CdZnSi2As4 (C2)
functional: WC
remark: doubtful: it includes the strain energy of another functional's geometry
energy of mixing from ZnSiAs2 and CdSiAs2 in the I-42d structure: 8.758 meV/atom